First-principles data

SevenNet-l3i5 (machine-learned potential) gives PbZrCaBaO6 in Cm (1 + 1 superlattice) a formation energy of -2.45 eV/atom.

PET-OMat-S (machine-learned potential) predicts that FeRuNi2Au4 in P4mm (2 + 2 superlattice) has a formation energy of 0.12 eV/atom.

PET-OMat-S (machine-learned potential) gives BaSrNi2Zn2Si4 in C222 a formation energy of -0.35 eV/atom.

r²SCAN+rVV10 gives Nb2Ta2Co6AgIr in R3m (1 + 1 superlattice) (remark: doubtful: it includes the strain energy of another functional's geometry) a formation energy of 0.06 eV/atom.

r²SCAN predicts that Li2GeTe3 in Imm2 has a formation energy of -0.60 eV/atom.

SevenNet-l3i5 (machine-learned potential) gives BiSc3SeS in Pmmm (1 + 1 superlattice) a formation energy of -1.34 eV/atom.

MS0 gives Cs3Ag2I in P4/mmm (remark: doubtful: it includes the strain energy of another functional's geometry) a formation energy of -0.50 eV/atom.

HSE predicts that Co3Fe3Pd2Pt2 in Pmm2 (1 + 1 superlattice) (remark: doubtful: it includes the strain energy of another functional's geometry) has a formation energy of -0.26 eV/atom.

MS0 predicts that Rh3RuZr2Hf2 in Amm2 (1 + 1 superlattice) (remark: doubtful: it includes the strain energy of another functional's geometry) has a formation energy of -0.88 eV/atom.

MACE-MPA-0 (machine-learned potential) gives CsAuSeS in P2/m (4 + 4 superlattice) a formation energy of -0.61 eV/atom.

PET-OMAD-S (machine-learned potential) gives RhLaBN in P4/nmm a formation energy of -1.06 eV/atom.

RPA@r²SCAN predicts that Sc2GeS in R-3m (remark: doubtful: it includes the strain energy of another functional's geometry) has a formation energy of -1.47 eV/atom.

SevenNet-l3i5 (machine-learned potential) predicts that InAlGa2O4 in R-3m (2 + 2 superlattice) has a formation energy of -1.62 eV/atom.

PET-OMat-S (machine-learned potential) gives PrLaS2Cl2 in P4mm (1 + 1 superlattice) a formation energy of -2.25 eV/atom.

PET-MAD-S 1.6 (machine-learned potential) gives Ag4CaBaGe4 in P4/nmm (2 + 2 superlattice) a formation energy of -0.33 eV/atom.

HSE06+D3(BJ) predicts that TiZrSe2S2 in P21/m (2 + 2 superlattice) has a formation energy of -1.55 eV/atom.